Computed values

Q: What does r2SCAN+rVV10 give for the reaction As (adatom) + Si (top layer) → As (top layer) + Si (adatom) (an adatom's exchange into the top layer) on clean Si0.5Ge0.5(001)-(2×1), coherently strained to the Si lattice constant (−2.0%) (lateral cell area of 2.36 nm²) (remark: one random arrangement of the alloy)?
A: The zero-point correction to the activation barrier is -0.03 eV and the zero-point energy correction to the reaction energy is -0.01 eV.

Q: What does r2SCAN+rVV10 give for the etch step (*O)2SiF2 + HCOOH(g) → (*O)SiF2(OCHO) + *OH (HCOOH breaking the Si-O back bond; once the site has reacted with 1 HF) on amorphous SiO2 surface with a coverage of 4.1 OH/nm² (cleavage of the 1.61 Å bond of the Si initially coordinated by F at 1.57 and 1.58 Å and O at 1.60 and 1.61 Å, cell area 1.45 nm²) (remark: one patch of a glass that a learned potential made; one site of one small amorphous model; the surface is metastable, as it has a lower form)?
A: The vibrational zero-point correction to ΔE‡ with respect to the pre-reaction adsorption complex is -0.03 eV, the zero-point vibrational energy (ZPVE) contribution to the transition state energy relative to isolated reactants is 0.02 eV, the zero-point energy correction to the adsorption energy prior to reaction is 0.05 eV and the vibrational zero-point correction to the product energy with respect to the infinitely separated reactants is 0.02 eV.

Task: estimate the r2SCAN+rVV10 result for the reaction H2O(g) → OH* + H* (dissociative adsorption) at two bonded surface atoms (bare Ge and bare Ge) on H/Ge(110) surface, H-covered everywhere but the reaction site (lateral cell area of 1.36 nm²).
Answer: ΔE_ZPE of the intrinsic activation barrier (adsorbed state → TS) -0.16 eV, zero-point vibrational energy (ZPVE) correction to the TS energy, relative to the separated reactants -0.06 eV, ZPE correction to the adsorption energy of the unreacted adsorbed state 0.10 eV and ΔE_ZPE of the product state, referenced to the separated reactants -0.01 eV

Task: estimate the r2SCAN+rVV10 result for the reaction PH3(g) + Cl* → PH2* + HCl(g) (exchange with a surface group; the two bonds swap partners) at a surface Ge atom next to Ge on Cl-covered Si(001)-2×1 (2.36 nm² cell).
Answer: ΔE_ZPE of the intrinsic activation barrier (adsorbed state → TS) -0.06 eV, zero-point vibrational energy (ZPVE) correction to the TS energy, relative to the separated reactants -0.03 eV, ZPE correction to the adsorption energy of the unreacted adsorbed state 0.03 eV and ΔE_ZPE of the overall reaction, from separated reactants to separated products -0.01 eV